Calculated properties

a free-standing (011) film of 8 cation layers cut from polar orthorhombic (Pca21) ZrO2, polar axis c, with 4 H2O taken up on each face per 38 Å² cell / PBEsol on r2SCAN+rVV10 geometries (remark: not checked against measurements) / bulk energy difference ΔE, parent phase minus monoclinic (P21/c) phase 52.3 meV per cation